m-ZrO₂, Cl(O)-La(Zr) pair, charge -1, spin 1/2, on the O site with 3 Zr at a mean 2.09 Å, about C1 symmetry, nucleus: Zr with 6 O at 2.05 to 2.30 Å and 1 Cl at 2.49 Å, with the most spin by DD-PBE0 on HSE06 geometries -> net spin within the atom's Voronoi cell 0.388 electrons
SiBr₃CH₃* → SiBr₃* + CH₃* on the Si-terminated HfSi(210) surface (b < c < a) by rev-vdW-DF2 (remark: not checked against measurements) -> Δ_rE for separately adsorbed species -0.89 eV
single Bi adatom at a close-packed step on vicinal Ag(100) by transition-state theory on RPBE with r²SCAN+rVV10's prefactor (remark: the same calculation in r2SCAN+rVV10 missed its lab check on barriers) -> Γ_hop per path on the terrace at 25 °C 34 s⁻¹, Γ_hop per path on the terrace at 100 °C 4800 s⁻¹, Γ_hop per path on the terrace at 250 °C 1.3e+06 s⁻¹, Γ_hop per path on the terrace at 400 °C 3e+07 s⁻¹
cubic BAs, Arᵢ defect, minimum-energy geometry along the jump path by DFT (PBEsol) (remark: not checked against measurements) -> lowest eigenvalue of the elastic dipole tensor in charge state 0 (positive for lattice expansion) 9.5 eV, P_2 (q = 0), elastic dipole tensor eigenvalue with P_1 ≤ P_2 ≤ P_3 (positive for expansion) 10.8 eV, largest eigenvalue of the defect force-dipole tensor at charge 0 (positive when the defect expands the lattice) 45.5 eV
GaAs, Ga(As)-Si(As) pair, lowest-energy configuration for each charge state by DD-r²SCAN (remark: the spin is unsure) -> (+/0) CTL above the VBM 0.10 eV, shift per unit pressure of the (+1/0) defect level measured from the valence band edge, E_T − E_V -6 meV/GPa, rate of change with pressure of E_C − E_T for the (+1/0) level 120 meV/GPa
zinc-blende BP [F-43m], F on P's site by hybrid DFT (HSE06) (remark: a charge may not be stable) -> (2+/+) CTL above the VBM 0.11 eV, (2+/+) CTL below the CBM 1.86 eV
substitutional N on an O site near the amorphous Al₂O₃/amorphous InGaZnO₄ interface, site in the amorphous InGaZnO₄ film, 1.8 Å off interface 2, bonds to 2 indium and 2 zinc by HISS (remark: one site in one model; shallow levels aren't counted; includes a wider rearrangement of the stack; a more oxidized form may be more stable) -> stable charge state at the VBM of amorphous InGaZnO₄ 5 e, stable charge state with the Fermi level at the conduction band minimum of a-InGaZnO₄ -1 e
substitutionally W-doped Zn₂SnO₄ (P₄₁₂₂) (12.5% of Sn sites, 1.5×10²¹ cm⁻³), non-SOC calculation, ordered array of neutral impurities, host at its undoped r2SCAN lattice constants by HSE06 on r²SCAN geometries (remark: not checked against measurements; other states lie between the host-like edges) -> calculated HOMO–LUMO gap of the doped supercell over the sampled k-points 0.271 eV
amorphous In-Ga-Zn-O (In:Ga:Zn = 10:1:1), O atom (bonded to 4 In; 2.97 Å from the defect) at an O vacancy (charge +2; the missing O was bonded to 4 In; nearest metals In at 2.2 Å, In at 2.4 Å, In at 2.7 Å, In at 2.8 Å and In at 3.5 Å) by LAK on r²SCAN geometries (remark: such values missed their lab check; a learned potential made the glass) -> ¹⁷O quadrupole coupling constant (C_Q) 4.06 MHz
OH-terminated α-Al₂O₃(0001) with 15.3 bridging OH nm⁻², band of the bend of CH bonded to two C (mixed with the C-C stretch of CH bonded to two C; the highest in wavenumber of 9 such; one mode per cell) at the reacting site after the step O-H* + SiPh(OMe)3 → O-SiPh(OMe)2* + MeOH, 1.4 nm² surface cell by rev-vdW-DF2 (remark: such values missed their lab check in r2SCAN+rVV10; the product may have lower forms) -> harmonic frequency 1473 cm⁻¹
a-In-Zn-O (cation ratio In:Zn = 1:5), O atom (bonded to 1 In and 4 Zn at 2.01 to 2.31 Å), sample 5, generated by quenching, no defect introduced by LAK on r²SCAN geometries (remark: such values missed their lab check; a learned potential made the glass) -> ¹⁷O quadrupole coupling constant (C_Q) 2.37 MHz
amorphous In2O3, O atom (neighbours In at 2.14 Å (which has 5 O), In at 2.15 Å (6 O), In at 2.21 Å (5 O), In at 2.38 Å (6 O); 2.42 Å from the defect) at an O vacancy (charge 0; the missing O was bonded to 4 In; nearest metals In at 2.0 Å, In at 2.2 Å, In at 2.5 Å, In at 2.5 Å and In at 3.4 Å), 1 eV broadening, energy scale calibrated to ZnO's measured peak by r²SCAN with a full core hole (remark: not checked against measurements; a learned potential made the glass; it may ionize in a larger cell) -> oxygen K-edge photoabsorption cross section at peak 1 of 3 0.91 Mb, oxygen K-edge photoabsorption cross section at peak 2 of 3 0.61 Mb, σ_abs at the 3rd of 3 O K-edge peaks 0.86 Mb
Si(100)-(2×1), with one Cl on each dimer atom, etch step (*Si)2(*SiCl)SnCl + Cl(g) → Sn-Cl-Si, with the radical bridging the two atoms whose bond has parted (Cl• breaking the Sn-Si back bond, from the Sn side; Sn in place of the reacting Si atom), 1.18 nm² cell by rev-vdW-DF2//r²SCAN+rVV10 (remark: r2SCAN+rVV10 missed its lab check on barriers; a barrierless path may exist; its electronic state is in doubt; other bonds change too; semilocal DFT tends to lower or remove radicals' barriers; the saddle may be that of another motion; without the halogen atom's spin-orbit coupling) -> E_TS − E_separated reactants -0.36 eV
Cu [No. 225], germanium impurity atom on the (111) facet, with respect to substitutional Ge on a mid-terrace top-layer Cu site, unreconstructed stepped (332) surface with 11.7 Å wide terraces separated by close-packed, {111}-microfaceted B steps, one Ge every 7.6 Å along the step direction by DFT (PBEsol) (remark: not checked against measurements; sensitive to the k-mesh) -> E_site (solute replacing Cu at the step edge) -0.18 eV, substitutional site energy at a surface-layer Cu position at the step bottom 0.45 eV, site energy as a step-attached adatom (extra Cu atom referenced to the bulk) 0.21 eV, site energy as a terrace adatom (extra Cu atom referenced to the bulk) 1.00 eV
clean (10-10) surface of AlN, C atom (bonded to O and Co) of intact adsorbed CoCp(CO)2, areal coverage of 1.08 per square nanometer by r²SCAN ΔSCF on r²SCAN+rVV10 geometries (remark: not checked against measurements) -> initial-state part of the C 1s shift (relative to C bonded to O and Co in gaseous CoCp(CO)2) 1.01 eV
MgO, V(O) defect, total magnetic moment 0 μB for q = +2 and 1 μB for q = +1 by DD-r²SCAN (remark: such barriers missed their lab check, and real ones can be far lower) -> hole capture barrier E_b (classical, CCD, initial charge state q = +1) 1.13 eV, Marcus activation energy for hole capture by the defect in charge state +1 1.01 eV
a-Ga-Zn-O (cation ratio Ga:Zn = 5:1), O atom (bonded to 2 Ga and 1 Zn; 3.02 Å from the defect) at an O vacancy (charge 0; the missing O was bonded to 3 Ga; nearest metals Ga at 1.5 Å, Ga at 1.5 Å, Ga at 2.4 Å, Ga at 2.9 Å and Ga at 3.3 Å) by DFT (r2SCAN) (remark: such values missed their lab check; a learned potential made the glass) -> ¹⁷O quadrupole coupling constant (C_Q) 6.36 MHz, asymmetry parameter η of the electric field gradient tensor 0.59
wurtzite GaN co-doped with Be (4.17% of cation sites) and Ge (4.17% of cation sites), no applied stress, one SQS realization with cell contents Ga₄₄Be₂Ge₂N₄₈ by DFT (r2SCAN) (remark: the same calculation in r2SCAN+rVV10 missed its lab check) -> high-frequency dielectric constant perpendicular to the c axis 5.35, high-frequency dielectric constant parallel to the c axis 5.51
monoclinic HfO₂ [No. 14], Si(Hf)-Cuᵢ pair, charge -1, atom: Cu with 5 O at 2.04 to 2.42 Å, 1 Si at 2.16 Å and 3 Hf at 2.73 to 2.80 Å, part of the defect by r²SCAN ΔSCF (remark: such values missed their lab check, which had only other elements) -> Cu 2p core-level shift with respect to Cu_Hf in the -3 charge state 1.62 eV, Cu 2p initial-state CLS vs. Cu_Hf (q = -3) 2.12 eV, final-state relaxation contribution to the Cu 2p BE shift (reference: Cu on the Hf sublattice at charge -3) -0.50 eV
(Na, Ta) co-substituted perovskite BaTiO₃ (2 Na on Ba sites and 2 Ta on Ti sites per 8 formula units), single SQS, zero stress, space group Cm by DFT (LDA) (remark: not checked against measurements) -> calculated band gap 2.05 eV
4H-SiC [P63mc], Cl on C's site next to vanadium (V, which isn't a vacancy) on Si's site, 4H polytype, charge +2, spin 1, on the quasi-cubic site of C and the quasi-cubic site of Si, about C3v symmetry by r²SCAN on HSE06 geometries -> N↑ − N↓ summed over all C atoms 0.10 electrons, N↑ − N↓ summed over all Cl atoms 0.04 electrons, N↑ − N↓ summed over all Si atoms 0.14 electrons, N↑ − N↓ summed over all V atoms 1.72 electrons
bare anatase TiO2(101), O atom (bonded to C, and to Ti of the surface; accepting an H bond from O) of intact adsorbed acetylacetone (enol), coverage 0.86 per nm² by HSE06 ΔSCF on r²SCAN+rVV10 geometries -> O 1s core ionization energy (relative to the vacuum level of the surface with no adsorbate, calibrated using one experimental peak) 537.74 eV, O 1s BE shift from the substrate signal 2.09 eV
HfSiO₄ (amorphous), reaction Si-O + H2S → Si-SH + H-O of one molecule with one Si-O bond, single Si–O bond (1.61 Å) chosen for low TS and product energies, attacked Si with 4 O neighbours, leaving O with 1 Si and 1 Hf neighbours at an angle of 137° to the bond by r²SCAN+rVV10 (remark: a learned potential made the glass) -> calculated Γ-point band gap of the cell before the molecule is introduced 4.79 eV, calculated E_g(Γ) of the cell in the reactant complex 4.61 eV
hydroxylated (101) face of α-cristobalite SiO₂ with 4.9 OH nm⁻² present as single silanols, band of the antisymmetric deformation of CH3 bonded to Mo (2 modes per cell) at the reacting site after the step O-MoCl4* + AlMe3 → O-MoMeCl3* + AlMe2Cl (earlier: MoCl5 binds at O-H and loses Cl as HCl), 1.6 nm² surface cell by r²SCAN+rVV10 (remark: such values missed their lab check in r2SCAN+rVV10; the product may have lower forms) -> lower end of the band's harmonic frequency range 1384 cm⁻¹, ν̃_harm of the band's highest-wavenumber component 1412 cm⁻¹
a-In-Ga-O (cation ratio In:Ga = 1:5), In atom (bonded to 6 O; to 5 O without the defect; 2.78 Å from the defect) at interstitial H (charge +1; as a hydroxyl; nearest metals Ga at 2.5 Å, Ga at 2.6 Å, In at 2.8 Å, Ga at 2.8 Å and Ga at 2.8 Å) by LAK on r²SCAN geometries (remark: such values missed their lab check, which had only other elements; a learned potential made the glass; includes a lasting rearrangement of the glass) -> indium-115 quadrupolar coupling C_Q -104 MHz
NbH₃Cl₂ + BH₃ → NbH₄Cl + BH₂Cl (gas-phase ligand exchange) by collision-limit rate theory on PW6B95-D3(BJ)//ωB97X-D3(BJ) (remark: not checked against measurements; no saddle was found, and the real rate may be far lower; the pair may be trapped as a complex) -> log10 of an upper bound on the high-pressure-limit rate coefficient in cm³ molecule⁻¹ s⁻¹ at 100 °C -23.7, log10 of an upper bound on the high-pressure-limit rate coefficient in cm³ molecule⁻¹ s⁻¹ at 200 °C -20.4, log10 of an upper bound on the high-pressure-limit rate coefficient in cm³ molecule⁻¹ s⁻¹ at 300 °C -18.2, log10 of an upper bound on the high-pressure-limit rate coefficient in cm³ molecule⁻¹ s⁻¹ at 400 °C -16.6
bare Ir(111), Cl atom (bonded to Ge) of intact adsorbed GeCl4, coverage 0.98 per nm² by PBEsol ΔSCF on r²SCAN+rVV10 geometries (remark: not checked against measurements; partly dissociated, with a bond stretched by over 18%; at best metastable, as a reacted form is lower; a charge-transfer final state, so the main line may lie higher) -> Cl 2p3/2 binding energy shift relative to Cl bonded to Ge in gas-phase GeCl₄ (work function of the adsorbate-free surface added) -2.72 eV
low-density non-crystalline InGaZnO₄ (mass density 4.75 g/cm³), In atom (neighbours O at 2.06, 2.16 and 2.18 Å; H at 1.97 Å; nearest metal Zn at 2.80 Å; 1.59 Å from the defect) with the most spin in its sphere at an O vacancy holding one H (charge 0; as H on metal; the missing O was bonded to 2 In and 1 Zn; nearest metals In at 1.6 Å, Zn at 2.4 Å, In at 2.4 Å, Ga at 3.0 Å and In at 3.7 Å) by DFT (r2SCAN) (remark: not checked against measurements; a learned potential made the glass; it may ionize in a larger cell; this method's Ga and In couplings were 30 to 70% too small in two measured radicals; the isotropic part lacks core polarization; this form is never the stable one in HSE06) -> isotropic hyperfine interaction with the indium-115 nucleus 2798 MHz, principal ¹¹⁵In hyperfine coupling constant of least magnitude 2719 MHz, intermediate-magnitude principal value of the ¹¹⁵In hyperfine tensor 2728 MHz, principal value of A(¹¹⁵In) with the largest magnitude 2947 MHz
Ba,Nb co-doped antipolar orthorhombic Pbca HfO₂ with 3.12% Ba and 6.25% Nb on the cation sites, no applied stress, one SQS realization with cell contents Hf₂₉Nb₂BaO₆₄ by DFT (r2SCAN) (remark: not checked against measurements) -> shortest cell edge in the pseudocubic setting 5.024 Å, middle pseudocubic lattice parameter 5.085 Å, longest cell edge in the pseudocubic setting 5.246 Å
H₂O(ads) → OH(ads) + H(ads) on Mo(110) at a CO precoverage of 12.5 nm⁻², supercell area of 1.12 nm² by rev-vdW-DF2 -> stretched O-H bond length in the TS geometry (bond breaking) 1.22 Å, abs(ν_imag) at the TS, rigid slab 1224 cm⁻¹, Bader charge on the adsorbate in the transition state (net) -0.27 e, ZPE correction to E_a,fwd -0.20 eV
zinc-blende ZnS [No. 216], Wᵢ defect by DD-RSH-CAM (remark: a lower state may be missing; this method missed its lab check) -> highest stable charge state 3 e, lower end of the stable charge-state range -1 e
the gas-phase oxidative addition Ir(Me-amd)(CO)2 + N2H4 → Ir(Me-amd)(NH2)2(CO)2, Me-amd: N,N'-dimethylacetamidinate by ωB97X-D3(BJ) (remark: spin-contaminated) -> singlet TS entropy relative to isolated reactants (T = 298 K, p = 1 bar) -194.9 J/(mol K), ZPVE term in the enthalpy barrier for the singlet channel with respect to infinitely separated reactants -0.9 kJ/mol